C in Fd-3m, Se on C's site, charge +1, spin 1/2, about Cs symmetry, nucleus: C with 4 C at 1.52 to 1.56 Å, 2.46 Å from the atom with the most spin; hybrid DFT (HSE06); isotropic ¹³C hyperfine coupling constant: 41.7 MHz; axial component b of the carbon-13 hyperfine tensor (A∥ = a + 2b): 0.79 MHz; integrated spin magnetization in the atom's Voronoi volume: 0.024 electrons; N_s↑ − N_s↓ in the atom's PAW sphere: 0.005 electrons; p-orbital spin population in the atom's PAW sphere: -0.001 electrons
3C-silicon carbide in F-43m, Ag replacing Si (Ag(Si)), 3C polytype, charge 0, spin 3/2, about Td symmetry, nucleus: C with 4 Si at 1.88 to 1.89 Å, 4.78 Å from the atom with the most spin, mean of 12 alike; hybrid DFT (HSE06); isotropic ¹³C hyperfine coupling constant: 4.91 MHz; axial component b of the carbon-13 hyperfine tensor (A∥ = a + 2b): 1.40 MHz; integrated spin magnetization in the atom's Voronoi volume: 0.037 electrons; N_s↑ − N_s↓ in the atom's PAW sphere: 0.003 electrons; p-orbital spin population in the atom's PAW sphere: 0.021 electrons